Calculated properties

Ho2RuGa [P4/mmm] by PBEsol, harmonic => mean force constant of Ru by PBEsol 97 N/m